Ba2Ag4SnSb3 (P-4m2) by r2SCAN+rVV10 -> formation energy -0.57 eV/atom
Fr2CuBrCl3 (I4mm) by r2SCAN+rVV10 -> states at Fermi level with spin-orbit coupling 0.12 per eV per atom
tetragonal La2NiRh3Sn4 (P-4m2) by r2SCAN -> permittivity at 633 nm (ε1) -1.2, permittivity at 633 nm (ε2) 12
monoclinic Ba12PdPt5 (C2/m) by r2SCAN+rVV10 -> field gradient Vzz (Pd) -1.21 ×10²¹ V/m², field gradient's asymmetry (Pd) 0.01, quadrupole coupling size (Pd) 19.2 MHz, highest NQR line (Pd) 5.77 MHz
LiPuO2(PO4) (P-1) by r2SCAN -> magnetic moment 0.22 μB/atom
Mg3InGaO6 (R3m) by r2SCAN -> formation energy -2.48 eV/atom
tetragonal In2LaSn (P4/mmm) by r2SCAN -> colour CIELAB (L*) 88, colour CIELAB (a*) -1, colour CIELAB (b*) 6, colour CIELAB (C*) 6
Ir2CrAl (I4/mmm) by r2SCAN -> states at Fermi level with spin-orbit coupling 0.41 per eV per atom, cohesive energy with spin-orbit coupling 5.57 eV/atom
tetragonal MgPd5Te (P4/mmm) by r2SCAN -> electrons per atom (filled shells, Pd 4d) 9.4, band centre from the Fermi level (filled shells, Pd 4d) -2.85 eV, electrons per atom (filled shells, Te 5s) 1.7, band centre from the Fermi level (filled shells, Te 5s) -12.87 eV, electrons per atom (filled shells, Te 5p) 4.0, band centre from the Fermi level (filled shells, Te 5p) -4.96 eV
WMo3Cr4 (Pmmm) by r2SCAN -> elastic constant (C44) 169 GPa, elastic constant (C55) 102 GPa, elastic constant (C66) 102 GPa
GaAl (C2/m) by r2SCAN -> elastic constant (C44) 10.1 GPa, elastic constant (C55) 8.8 GPa, elastic constant (C66) 16.9 GPa, elastic constant (C15) 2.7 GPa, elastic constant (C25) -3.4 GPa, elastic constant (C35) 0.0 GPa
Ba3Si4 (Immm) by r2SCAN -> interband ε2 (3 eV) 14, interband ε2 (5 eV) 6.8
CaW2O6 (C2/m) by r2SCAN+U -> electron effective mass 3.60 m_e
tetragonal FePd3 (I4/mmm) by r2SCAN -> resistivity times mean free path along worst axis 13.2 ×10⁻¹⁶ Ω m², spin polarisation of current 50 %
MnIn2F8 (C2/m) by r2SCAN+U -> bulk over shear modulus 2.60, longitudinal sound speed 5.06 km/s, transverse sound speed 2.55 km/s, mean sound speed 2.86 km/s, Debye temperature 358 K, minimum lattice thermal conductivity 1.0 W/(m K)
hexagonal Hf6Sn2Zn (P-62m) by r2SCAN -> permittivity at 633 nm (ε1) 2.4, permittivity at 633 nm (ε2) 24